crystal & case & functional & remark & harmonic frequency [cm^-1] \\
\hline
SiO2 (amorphous, surface OH: 4.1 nm⁻²) & loss peak (mostly the O-H stretch of weakly hydrogen-bonded OH bonded to Si; the higher in wavenumber of 2 such) in the infrared difference spectrum (after less before, reacting groups only, field normal to the surface, 20 cm-1 line width) of the step O-H* + O-HfBr3* → (O)2HfBr2* + HBr (earlier: HfBr4 binds at O-H and loses Br as HBr), A_cell = 1.5 nm² & r2SCAN+rVV10 & such values missed their lab check in r2SCAN+rVV10; one small patch, and a learned potential made the glass; the product may have lower forms & 3732 \\